Calculated properties

Formula, Case, Functional, Remark, Initial-state indium 1s core-electron binding energy minus its mean value in the film without defects [eV], Defect-induced initial-state shift in the In 1s binding energy of the same atom [eV]
InGaZnO4 in the amorphous phase, "In atom (with a share of the trapped electrons; neighbours O at 2.08, 2.12 and 2.30 Å; nearest metal Zn at 2.50 Å; 2.98 Å from the defect) at an O vacancy holding one H (charge -1; as H on metal; the missing O was bonded to 1 In and 3 Zn; nearest metals Zn at 1.7 Å, Zn at 1.9 Å, Zn at 2.6 Å, In at 3.1 Å and Ga at 3.3 Å)", r2SCAN meta-GGA, "not checked against measurements; a learned potential made the glass; metals trap two of the electrons, and in HSE06 such forms are almost never as stable as charge +1; without the cell's charged background, about 0.2 eV higher per unit of positive charge; with the core hole its sign may differ", 0.28, 0.40